NiIrSn₂ [No. 58] was studied in r2SCAN, where its real dielectric function ε_1(633 nm) equals -6.6 and its imaginary relative permittivity (2nk) at 633 nm equals 14.

Sc₈C₅ [No. 12] was studied in r2SCAN, where its real dielectric function ε_1(633 nm) equals 4.3 and its imaginary relative permittivity (2nk) at 633 nm equals 12.

YSc₂Se₃ [No. 71] was studied in r2SCAN, where its real dielectric function ε_1(633 nm) equals -3.9 and its imaginary relative permittivity (2nk) at 633 nm equals 3.3.

ordered Hf₀.₅Ti₀.₅Cu₂Al [No. 123] was studied in r2SCAN, where its real dielectric function ε_1(633 nm) equals -0.87 and its imaginary relative permittivity (2nk) at 633 nm equals 14.

Ba₄IrGa₃ [No. 25] was studied in r2SCAN, where its real dielectric function ε_1(633 nm) equals 1.7 and its imaginary relative permittivity (2nk) at 633 nm equals 14.

Zr₅CuSn₃ [No. 193] was studied in r2SCAN, where its real dielectric function ε_1(633 nm) equals 6.9 and its imaginary relative permittivity (2nk) at 633 nm equals 16.

FePt₂Cu [No. 47] was studied in r2SCAN, where its real dielectric function ε_1(633 nm) equals -3.2 and its imaginary relative permittivity (2nk) at 633 nm equals 30.

CrMnFeSb [No. 216] was studied in r2SCAN, where its real dielectric function ε_1(633 nm) equals 10 and its imaginary relative permittivity (2nk) at 633 nm equals 19.

ScPt₂ [No. 12] was studied in r2SCAN, where its real dielectric function ε_1(633 nm) equals 3.7 and its imaginary relative permittivity (2nk) at 633 nm equals 22.

Zr₆NiP₂ [No. 189] was studied in r2SCAN, where its real dielectric function ε_1(633 nm) equals 1.8 and its imaginary relative permittivity (2nk) at 633 nm equals 20.

Within r2SCAN, Ag₄S₂F [No. 63] is found to have a real dielectric function ε_1(633 nm) of 2.8 and an imaginary relative permittivity (2nk) at 633 nm of 1.7.

SrCu₂Ge₂ [No. 129] was studied in r2SCAN, where its real dielectric function ε_1(633 nm) equals -9.1 and its imaginary relative permittivity (2nk) at 633 nm equals 7.9.

Within r2SCAN, Hf7B6C3 [Cmmm] is found to have a real dielectric function ε_1(633 nm) of 8.3 and an imaginary relative permittivity (2nk) at 633 nm of 20.

WCr₂Ni₉ [No. 123] was studied in r2SCAN, where its real dielectric function ε_1(633 nm) equals 0.24 and its imaginary relative permittivity (2nk) at 633 nm equals 38.

Within r2SCAN, ZrV [No. 129] is found to have a real dielectric function ε_1(633 nm) of 2.9 and an imaginary relative permittivity (2nk) at 633 nm of 25.

MnFe₃Co₄ [No. 123] was studied in r2SCAN, where its real dielectric function ε_1(633 nm) equals 0.93 and its imaginary relative permittivity (2nk) at 633 nm equals 23.